DFT results

Calculations on NH₂O⁻ attack on cluster-modeled low-k organosilicate (Si(OSiH₃)₂(OH)-CH₃) in water with Si-C bond rupture (3 further explicit waters, etchant at 1 mol/L, a second alternative to the lowest path found, associative path) with LC-ωPBE-D3(BJ)/SMD//B3LYP-D4 (remark: this method missed its lab check) yield a Gibbs energy barrier at 25 °C (largest rise from the reactants or any minimum reached first) of 161.1 kJ/mol.

With DFT-r2SCAN, we obtain for a Ca–Cu defect pair (Ca_Hf–Cuᵢ) in monoclinic HfO₂ (charge +1) a Bader charge of O (one atom 1.6 Å from the defect's centre) of -1.15 e, a Bader charge of O (one atom 1.7 Å from the defect's centre) of -1.17 e, a Bader charge of O (one atom 2.1 Å from the defect's centre) of -1.36 e, a Bader charge of O (one atom 2.5 Å from the defect's centre) of -1.35 e, a Bader charge of O (one atom 2.7 Å from the defect's centre) of -1.18 e and a Bader charge of O (one atom 2.8 Å from the defect's centre, the lower in value of 2 sorts there) of -1.29 e.

With r2SCAN+rVV10, we obtain for the band of the rock of CH3 bonded to Si (the highest in wavenumber of 3 such; 3 modes per cell) at the reacting site after the step O-H* + SiMe3(NMe2) → O-SiMe3* + HNMe2 on α-quartz SiO₂(101̄0) with a vicinal OH density of 7.6 per nm² (1.3 nm² cell) (remark: such values missed their lab check in r2SCAN+rVV10; the product may have lower forms) a harmonic wavenumber of the band's lowest mode of 861 cm-1 and a harmonic wavenumber of the band's highest mode of 869 cm-1.

Calculations on an In atom (bonded to 6 O; 2.80 Å from the defect) at an O vacancy with one H 3.2 Å away (charge -1; as H on metal; the missing O was bonded to 3 In and 1 Ga; the metals nearest to the vacant site are Ga at 1.7 Å, In at 1.8 Å, In at 2.5 Å, Ga at 3.6 Å and Ga at 3.7 Å) in a-In-Ga-O (cation ratio In:Ga = 1:1) with DFT-r2SCAN (remark: such values missed their lab check, which had only other elements; a learned potential made the glass; metals trap two of the electrons, and in HSE06 such forms are almost never as stable as charge +1) yield a quadrupole coupling C_Q of ¹¹⁵In of -176 MHz and a field-gradient asymmetry η of 0.25.

Calculations on a Pt–S defect pair (Pt_Si–S_Si) in Si (charge +1, spin 1/2, about C1 symmetry, nucleus: Si with 3 Si at 2.34 to 2.37 Å and 1 Pt at 2.35 Å, 2.35 Å from the atom with the most spin) with DD-PBE0 on HSE06 geometries (remark: rough, as it's sensitive to the k-mesh; the isotropic part lacks core polarization) yield an isotropic ²⁹Si hyperfine coupling a of -93.7 MHz and an axial ²⁹Si hyperfine coupling b (A∥ = a + 2b) of -20.1 MHz.

Calculations on interstitial Na in GaN (charge +1, no free-carrier scattering, 1e20 defects/cm³, averaged over directions) with r2SCAN + T-matrix and Boltzmann transport (remark: this method missed its lab check on dopants that give free carriers; the defect's scattering is probably a little low) yield a lattice thermal conductivity at 300 K (free paths limited by boundaries to 20 nm) of 15.7 W/(m K), a lattice thermal conductivity at 300 K (free paths limited by boundaries to 100 nm) of 34.6 W/(m K) and a lattice thermal conductivity at 300 K (free paths limited by boundaries to 1000 nm) of 75.1 W/(m K).

With optB88-vdW//rev-vdW-DF2, we obtain for CHCCHCHCCH₂C(a) → CCH₂CCHCHCC(a) + H(a) on the Ir(100) facet (remark: the same calculation in rev-vdW-DF2 missed its lab check) an activation barrier from the adsorbed reactant of 1.04 eV.

With a collision-limit estimate on ωB97M(2)//PBE0-D3(BJ), we obtain for the gas-phase reaction Zr(OMe)4(NMe3) → Zr(OMe)4 + NMe3 (remark: not checked against measurements) a log10 of an upper bound on the high-pressure rate constant in s⁻¹ (200 °C) of 9.9, a log10 of an upper bound on the high-pressure rate constant in s⁻¹ (300 °C) of 11.3 and a log10 of an upper bound on the high-pressure rate constant in s⁻¹ (400 °C) of 12.2.

With rev-vdW-DF2, we obtain for the reaction cyclo[CH2CH2CH2CHCHCH]* → chd* + H* on Pt(111) (chd: 1,3-cyclohexadiene) a C-H distance in the transition state (breaking bond) of 1.50 Å, a magnitude of the transition state's imaginary frequency (rigid slab) of 769 cm-1, a net Bader charge on the adsorbate in the transition state of 0.28 e and a zero-point correction to the forward barrier of -0.14 eV.

With DFT-r2SCAN, we obtain for a Ca–vacancy defect pair (Ca_Al–V_Al) in AlN (net spin 0 μB at charge 0 and 1 μB at charge -1) (remark: a lower electronic state was found; the spin is unsure; such values missed their lab check) a relaxation energy (charge 0, from the geometry of charge -1) of 0.81 eV, a Huang Rhys factor (charge 0, from the geometry of charge -1) of 13, an effective phonon energy (charge 0, along the 0/-1 configuration coordinate) of 56 meV, a relaxation energy (charge -1, from the geometry of charge 0) of 1.05 eV, a Huang Rhys factor (charge -1, from the geometry of charge 0) of 18 and an effective phonon energy (charge -1, along the 0/-1 configuration coordinate) of 52 meV.

With r2SCAN+rVV10, we obtain for a Co atom (bonded to 4 C and Co, and to N and Si of the surface) of intact adsorbed dicobalt hexacarbonyl tert-butylacetylene on bare (0001) face of beta-Si₃N₄ (coverage 0.67 per nm²) (remark: the surface is metastable, as it has a lower form; partly dissociated, with a bond stretched by over 18%; at best metastable, as a reacted form is lower; a bond of the surface opens) a shortest bond length Co-C of 1.71 Å, a longest bond length Co-C of 2.31 Å, a bond length Co-Co of 2.60 Å, a bond length Co-N (to the surface) of 2.14 Å, a bond length Co-Si (to the surface) of 2.22 Å and a height above the adsorbate-free surface's top heavy atom of 1.2 Å.

With HISS, we obtain for N replacing O near the interface of an amorphous HfO₂ layer on amorphous In₃GaZn₂O₈ (2.6 Å into the amorphous In3GaZn2O8 from interface 1) (remark: one site in one model; the glass itself may hold the carrier; includes a wider rearrangement of the stack; its depth differs with its charge; the same calculation in HSE06 missed its lab check) a transition level above valence band of amorphous In3GaZn2O8 (+4/-1) of 2.30 eV.

With DFT-r2SCAN, we obtain for an O atom (bonded to 3 In and 1 Zn; 2.68 Å from the defect) at an O vacancy holding one H (charge -1; as H on metal; the missing O was bonded to 3 In; nearest metals In at 1.9 Å, In at 2.0 Å, In at 2.7 Å, Zn at 3.0 Å and Zn at 3.1 Å) in a-In-Zn-O (cation ratio In:Zn = 2:1) (remark: such values missed their lab check; a learned potential made the glass; it may ionize in a larger cell; metals trap two of the electrons, and in HSE06 such forms are almost never as stable as charge +1) a quadrupole coupling C_Q of ¹⁷O of 1.64 MHz and a field-gradient asymmetry η of 0.73.

Calculations on the gas-phase dissociative electron attachment e⁻ + NbF5(PMe3) → NbF5⁻ + PMe3 with PBE0-D3(BJ)//ωB97X-D3(BJ) (remark: not checked against measurements) yield a thermochemical threshold energy at 0 K of -0.62 eV.

With DFT-HSE06, we obtain for a silicon vacancy near the interface of Hf₀.₅Zr₀.₅O₂/SiO₂ on the (001) surface of Si (7.2 Å into the Si from interface 1, the upper (001) face of Si against SiO2, at a site bonded to 4 Si) (remark: one site in one model; a nearby site is lower; a lower state of another sort isn't counted; the defect moves or rebonds away from this site; this method missed its lab check) a transition level above valence band of Si (0/-1) of 0.52 eV, a transition level below conduction band of Si (0/-1) of 0.61 eV, a transition level above valence band of amorphous SiO2 (0/-1) of 4.50 eV, a transition level below conduction band of amorphous SiO2 (0/-1) of 2.97 eV, a transition level above valence band of amorphous Hf0.5Zr0.5O2 (0/-1) of 3.64 eV and a transition level below conduction band of amorphous Hf0.5Zr0.5O2 (0/-1) of 1.67 eV.

Calculations on a C atom (bonded to 3 H and B) of intact adsorbed BMe3 on pristine (001) facet of C54-type TiSi₂ (coverage 0.64 per nm²) with r2SCAN on r2SCAN+rVV10 geometries (remark: the thin slab distorts; the surface is metastable, as it has a lower form; a bond of the surface opens) yield a Bader charge of C (ground state) of -0.63 e, a Bader charge of C (with the core hole, counting its charge) of -1.34 e and an adsorbate's gain of Bader electrons with the core hole (which overstates the charge transfer) of 0.54.